Calculated properties

When InGaAl2P2N2 in Pm is calculated with r2SCAN (remark: doubtful: it includes the strain energy of another functional's geometry), the E_mix (ref. InGaAl2N4 and InGaAl2P4, both Pm) is 229.7 meV/atom.